DFT results

Cu_In near the a-Al2O3/bixbyite In2O3(001) interface, distance to interface 1: 3.7 Å, bixbyite In2O3 side by HISS (remark: one site in one model; the same calculation in HSE06 missed its lab check) → position of the 0/-1 defect level above the bixbyite In2O3 valence band maximum 1.48 eV